Within one-shot HSE06 on r2SCAN+rVV10 orbitals and geometries, a free-standing (101) film of 2 cation layers cut from tetragonal (P42/nmc) ZrO2 (indexed on a 3.6 × 3.6 × 5.2 Å cell, with 4 × (O replaced by 2 F) on each face per 45 Å² cell) (remark: not checked against measurements) is found to have a bulk energy of the parent phase with respect to monoclinic P21/c bulk of 96.6 meV per cation.
Within r2SCAN, an In atom (bonded to 6 O; to 5 O without the defect; 3.20 Å from the defect) at interstitial H (charge -1; as H on metal; nearest metals Zn at 1.6 Å, In at 1.9 Å, Zn at 2.4 Å, Zn at 2.7 Å and In at 2.8 Å) in amorphous InZnO_x (In/Zn = 1/1) (remark: such values missed their lab check, which had only other elements; a learned potential made the glass; usually not the lowest form at this charge) is found to have a C_Q (e²qQ/h) of ¹¹⁵In of -185 MHz and a quadrupolar asymmetry of 0.45.
Within transition-state theory on r2SCAN+rVV10, tetrakis(dimethylamido)hafnium adsorbed on a full inhibitor layer of ethanol (bound by EtOH → C2H5O* + ½ H2; 5.7 per nm²) on bare ruthenium(0001) (simulation cell cross-section 1.57 nm²) (remark: not checked against measurements; with estimated vibrations) is found to have a common logarithm of k_des in s⁻¹ for the molecularly adsorbed species leaving intact at 150 °C of 12.4.
Within LAK on r2SCAN geometries, an H atom (neighbours Zn at 1.67 Å (which has 4 O), Ga at 1.79 Å (4 O); nearest O at 2.38 and 2.45 Å) at an O vacancy holding two H (charge 0; as two H on metals; the missing O was bonded to 2 In and 2 Zn; nearest metals Zn at 1.8 Å, Zn at 2.0 Å, In at 2.2 Å, Ga at 3.4 Å and Ga at 3.5 Å) in amorphous InGaZnO4 (cooled at 270 K/ps) (remark: such values missed their lab check, which had only other elements; a learned potential made the glass; includes a lasting rearrangement of the glass) is found to have an electric quadrupole coupling constant C_Q of the ²H nucleus of 0.072 MHz and a quadrupolar asymmetry of 0.09.
An O atom (bonded to 3 In and 2 Zn; to 2 In and 2 Zn without the defect; 3.06 Å from the defect) at an O vacancy (charge 0; the missing O was bonded to 2 In and 3 Zn; nearest metals Zn at 2.0 Å, In at 2.0 Å, Zn at 2.1 Å, In at 2.2 Å and Zn at 2.5 Å) in amorphous InZnO_x (In/Zn = 1/2) was studied in HSE06 on r2SCAN geometries (remark: such values missed their lab check; a learned potential made the glass; it may ionize in a larger cell), where its ¹⁷O QCC (C_Q) equals 2.37 MHz.
BCl3 adsorbed on Cl-terminated Si(100)-(2×1) with one Cl per dimer atom (0.85 intact molecules per nm²) was studied in r2SCAN+rVV10 (remark: not checked against measurements), where its binding energy to the surface (negative if bound) equals -0.25 eV.
wurtzite ZnO containing 66.7 at.% magnesium relative to total cations ((0001) film, -3% epitaxial strain, one Mg32Zn16O48 SQS supercell) was studied in PBEsol (remark: not checked against measurements), where its a lattice parameter equals 3.169 Å and its c-axis lattice parameter equals 5.288 Å.
Within r2SCAN ΔSCF, a Ta atom (bonded to 5 C at 2.05 to 2.31 Å; in the electrode's outer plane) in a stack of monoclinic HfO2(001) sandwiched between TaC(001) electrodes (remark: atoms' shifts narrowly missed their lab check; one small model of the interface) is found to have a Ta 4f binding energy relative to gas-phase TaF5 (solid referenced to the Fermi level, gas to the vacuum level) of -12.21 eV and a ΔEB(Ta 4f) relative to the mean line inside the electrode of -0.23 eV.
Within RPBE ΔSCF on r2SCAN+rVV10 geometries, a Si atom (in H7NSi3; bonded to 2 H and N, and to 2 W of the surface; Si-N 1.82 Å, Si-surface W 2.53 to 2.65 Å) of reacted trisilylamine (split into H8NSi3 (on W) and H (on W)) on clean (110) surface of tungsten (adsorption density 0.88 nm⁻²) (remark: not checked against measurements; other products may be lower) is found to have a ΔBE(Si 2p3/2) vs. Si bonded to 3 H and N in SiH3(NSi2H6)(g) (adsorbate-free surface work function added) of -1.82 eV.
Within transition-state theory on HSE06-D3(BJ)//r2SCAN+rVV10, the reaction O-H* + acetone → O-(acetone·H)* on methylated amorphous SiO2 (a model of SiOCH), with 2.8 Si-CH3 and 1.4 OH per nm² (1.45 nm² cell, gas at 10 Pa) (remark: r2SCAN+rVV10 missed its lab check on sticking probabilities; one patch of a glass that a learned potential made; the product can fall back, so it assumes a further step that takes 1 s; the slab may have a lower form) is found to have a common logarithm of the net per-site reaction rate in s⁻¹ at 150 °C, competition from other reactions ignored of -13.9, a common logarithm of the net per-site reaction rate in s⁻¹ at 250 °C, competition from other reactions ignored of -11.5, a common logarithm of the net per-site reaction rate in s⁻¹ at 350 °C, competition from other reactions ignored of -11.5 and a common logarithm of the net per-site reaction rate in s⁻¹ at 450 °C, competition from other reactions ignored of -11.9.
Within r2SCAN+rVV10//PBE0-D3(BJ), the gas-phase reaction Al(EtCp)Cl2 → Al(EtCp)Cl + Cl (remark: not checked against measurements) is found to have a reaction enthalpy at 298 K of 466.5 kJ/mol.
Within HSE06, interstitial H in a TiN(001)/m-HfO2(010)/TiN(001) stack (9.4×10¹³ defects/cm² in monoclinic HfO2, 7.8 Å from the electrode's outermost atomic layer at interface 1) (remark: one site in one model; only one void was searched; not checked against measurements) is found to have a defect formation energy, EF set by the metal electrode, μ from the total energy of the H2 molecule of 0.48 eV.
Within HSE06 at r2SCAN's lattice, a Si_Hf-C_O pair in monoclinic HZO (HfZrO4) (Pc) (polar orthorhombic phase, Hf and Zr in alternate (001) planes, charge +4, at a 4-fold site of O, C1 symmetry, local vibrational mode: the 2nd highest of 5, mainly a stretch of O-C) (remark: its lab check passed, but had no case like this) is found to have a ν_harm of 1444 cm⁻¹.
amorphous indium gallium zinc oxide (In:Ga:Zn = 4:1:1 in atomic ratio) with interstitial hydrogen (mean across 3 OH sites, each with 2 In and 1 Ga next to its O, Fermi level at the bottom of the conduction band, with respect to ½H2) was studied in HSE06 (remark: a learned potential made the glass; not checked against measurements), where its energy required to form the defect in charge state +1 equals -0.92 eV.
Within r2SCAN, interstitial H in C (Fd-3m) (charge -1, D3d symmetry, local vibrational mode: the highest of 2) is found to have a proportion of the vibrational mode's kinetic energy localised on the hydrogen of the defect of 0.97 and an angle between ⟨111⟩ and the displacement of the defect H atom of 1 °.
the reaction CH2NH* → CH2N* + H* on Mo/Si-terminated tetragonal MoSi2(110) was studied in rev-vdW-DF2 (remark: not checked against measurements), where its reaction energy at infinite separation of the adsorbed species equals -0.03 eV.